Calculated properties

[HISS] O dangling bond (backed by one Si) with added F near the interface of SiO2 on the polar faces of 4H-SiC, 3.3 Å into a-SiO2 from interface 1 (a-SiO2 on Si-face (0001) 4H-SiC) (remark: one site in one model; shallow levels aren't counted; a lower structure may be missing; the passivant doesn't stay bonded at the defect; the defect moves or rebonds away from this site; a charge that is stable in HSE06 wasn't tried in r2SCAN; its depth differs with its charge): stable charge with the Fermi level at the VBM of 4H-SiC = 1 e, stable charge with the Fermi level at the CBM of 4H-SiC = -2 e